Simulation summary

formula  space group  case  functional  remark  result
GaAs  -  Ti interstitial, charge +1, spin 3/2, about Td symmetry, nucleus: Ga with 4 As at 2.45 to 2.46 Å, 8.39 Å from the atom with the most spin, mean of 24 alike  DFT-HSE06  -  Voronoi spin population of the atom 0.001 electrons; p contribution to the site's PAW-sphere spin magnetisation 0.001 electrons
HfO₂  Pca2₁, no. 29  Si at the Hf position paired with N at the O position, charge 0, spin 1/2, on the O site with 3 Hf at a mean 2.10 Å, about C1 symmetry, nucleus: Si with 4 O at 1.69 to 1.97 Å and 1 N at 1.83 Å, part of the defect, 1.83 Å from the atom with the most spin  DD-PBE0 on HSE06 geometries  this charge is never the stable one; the electron may be partly the host's own  Voronoi spin population of the atom -0.011 electrons
ordered Hf₀.₅Zr₀.₅O₂  Pc, no. 7  Ti at the Hf position paired with Ga at the Hf position, polar orthorhombic phase, Hf and Zr in alternate (001) planes, charge 0, spin 1/2, about C1 symmetry, nucleus: Ti with 7 O at 1.85 to 2.38 Å, part of the defect, 1.85 Å from the atom with the most spin  DD-PBE0 on HSE06 geometries  a lower, rearranged state exists  Voronoi spin population of the atom -0.033 electrons
alpha-Al₂O₃  R3̄c, no. 167  Ru interstitial, charge 0, spin 1, about S6 symmetry, nucleus: Ru with 2 Al at 2.20 Å and 6 O at 2.22 Å, part of the defect and with the most spin  PBEsol on HSE06 geometries  the ground state is unsure  Voronoi spin population of the atom 1.516 electrons
zircon (ZrSiO₄)  -  Zr vacancy defect paired with F at the O position, charge 0, spin 1/2, about C1 symmetry, nucleus: O with 1 Si at 1.61 Å and 2 Zr at 2.14 to 2.28 Å, 2.71 Å from the atom with the most spin  r²SCAN on HSE06 geometries  this charge is never the stable one  Voronoi spin population of the atom 0.031 electrons
4H-SiC  -  Os at the Si position, 4H polytype, charge +1, spin 1/2, on the quasi-cubic site of Si, about Cs symmetry, nucleus: Si with 4 C at 1.87 to 1.91 Å, 3.11 Å from the atom with the most spin, mean of 4 alike  DFT-HSE06  -  Voronoi spin population of the atom 0.018 electrons; s-projected spin magnetization within the atom's PAW sphere 0.004 electrons; p contribution to the site's PAW-sphere spin magnetisation 0.011 electrons; integrated d spin density inside the atomic PAW sphere 0.001 electrons
diamond (C)  -  substitutional Be impurity paired with a substitutional Be impurity, charge +1, spin 1/2, about Cs symmetry, nucleus: C with 4 C at 1.51 to 1.56 Å, 1.51 Å from the atom with the most spin  r²SCAN on HSE06 geometries  -  Voronoi spin population of the atom -0.001 electrons
monoclinic ZrO₂  P2₁/c, no. 14  Sr at the Zr position paired with Si at the Zr position, charge -1, spin 1/2, about C1 symmetry, nucleus: Zr with 7 O at 2.07 to 2.28 Å, 2.17 Å from the atom with the most spin  r²SCAN on HSE06 geometries  this charge is never the stable one  Voronoi spin population of the atom -0.002 electrons